{"compound": "substitutional Th at the Σ5(310)[001] symmetric tilt grain boundary in fcc Ir", "system": "one Th atom per 0.23 nm² of boundary, pulled along its normal at 0 K with the lateral lattice held, 44-site bicrystal 3.9 Å across at its narrowest with boundaries 14 Å apart, strain counted from the clean bicrystal's length, tension positive", "method": "GGA-PBEsol", "remark": "not fully relaxed", "stress along the loading direction at 13.5% strain [GPa]": 17.4, "stress along the loading direction at 15% strain [GPa]": 16.9, "stress along the loading direction at 18% strain [GPa]": 17.4, "stress along the loading direction at 21% strain [GPa]": 16.6}
{"compound": "bare In0.5Ga0.5As (110) substrate", "system": "surface Ga atom (bonded to 3 As, and to O of the adsorbate; 0.4 Å below the adsorbate-free surface's top heavy atom) beside reacted H2O2 (split into OH (on As) and OH (on Ga)), coverage 0.69 per nm²", "method": "r2SCAN ΔSCF on r2SCAN+rVV10 geometries", "remark": "its lab check passed, but had no case like this; the alloy is an ordered stand-in; other products may be lower", "Ga 2p3/2 BE shift from the substrate signal [eV]": -0.46, "initial-state term of ΔE_B(Ga 2p3/2) relative to the substrate line [eV]": -0.88, "Ga 2p3/2 final-state shift vs. the substrate line [eV]": 0.42}
{"compound": "gas-phase ion-pair formation e⁻ + Zr(OMe)4(NHMe2) → Zr(OMe)4⁻ + HNMe2⁺ + e⁻", "method": "B2GP-PLYP-D3(BJ)//ωB97X-D3(BJ)", "remark": "not checked against measurements", "thermodynamic threshold (T = 0 K) [eV]": 9.54}
{"compound": "ferroelectric Pca2_1 Hf0.5Zr0.5O2(111) film sandwiched between Ru(0001) electrodes under short-circuit conditions", "system": "6 cation planes thick, ordered alloy, hcp Ru strained to fit the film, abrupt single-domain model, polarization counted from cubic fluorite, with Ta in place of the metal of the electrode's first plane at its top interface, polarized away from the top interface, planes counted from the interface that the polarization points away from", "method": "r2SCAN+rVV10", "remark": "not checked against measurements; an electrode reconstructed", "out-of-plane polar displacement of cations relative to anions in cation layer 1 [Å]": 0.18, "out-of-plane polar displacement of cations relative to anions in cation layer 2 [Å]": 0.21, "out-of-plane polar displacement of cations relative to anions in cation layer 3 [Å]": 0.20, "out-of-plane polar displacement of cations relative to anions in cation layer 4 [Å]": 0.21, "out-of-plane polar displacement of cations relative to anions in cation layer 5 [Å]": 0.20, "out-of-plane polar displacement of cations relative to anions in cation layer 6 [Å]": 0.26}
{"compound": "cassiterite (SnO2)", "system": "defect pair of N incorporated on the O sublattice and Sb incorporated on the Sn sublattice, charge +1, spin 1/2, about Cs symmetry, nucleus: Sb with 5 O at 1.98 to 2.01 Å and 1 N at 2.07 Å, part of the defect, 2.07 Å from the atom with the most spin", "method": "r2SCAN on HSE06 geometries", "remark": "the isotropic part lacks core polarization; in a test radical the isotropic part was over 25% off the all-electron value", "isotropic ¹²¹Sb hyperfine coupling constant [MHz]": -234, "anisotropic HFCC A_dip(¹²¹Sb) (with A∥ = A_iso + 2A_dip) [MHz]": -9.70}
{"compound": "indium gallium oxide (amorphous, 1 In per 2 Ga)", "system": "Ga atom (bonded to 4 O; 3.52 Å from the defect) at interstitial H (charge +1; as a hydroxyl; nearest metals Ga at 2.4 Å, In at 2.6 Å, In at 2.7 Å, In at 3.0 Å and Ga at 3.1 Å)", "method": "LAK on r2SCAN geometries", "remark": "such values missed their lab check; a learned potential made the glass", "C_Q(⁷¹Ga) [MHz]": -8.2}
{"compound": "wurtzite AlN", "space_group": "P63mc, #186", "system": "defect pair of Li incorporated on the Al sublattice and S incorporated on the N sublattice, charge +1, spin 1, about Cs symmetry, nucleus: Al with 4 N at 1.86 to 1.93 Å, 1.93 Å from the atom with the most spin, mean of 2 alike", "method": "HSE", "remark": "the isotropic part lacks core polarization", "²⁷Al isotropic hyperfine coupling constant [MHz]": -11.3, "²⁷Al dipolar hyperfine coupling b (A_∥ = a_iso + 2b) [MHz]": 1.17}
{"compound": "reaction Zr(cyclo[CCHCHCHCH])(CH3)2(Cp)* → Zr(CH3)2(Cp)* + cyclo[CCHCHCHCH]* on Si-terminated ZrSi2(021) (axes c < a < b)", "method": "RPBE//rev-vdW-DF2", "remark": "this method puts whole depositions too far uphill", "reaction energy relative to isolated adsorbed species, without coadsorbate interactions [eV]": -0.01}